Computed values

[r2SCAN meta-GGA] regular network Si-O bond near the interface of a-SiO2 with an a-Al2O3 overlayer, 0.4 Å into the amorphous Al2O3 from interface 1, total charge 0, reaction: among the atoms of Si-O + a free H atom, a step that breaks Al-O, Al-O and Al-O and forms Al-O and O-H (remark: one path at one site in one model; a more direct path may be much lower; not checked against measurements): energy of the transition state relative to the neutral site alone and a free H atom = 1.52 eV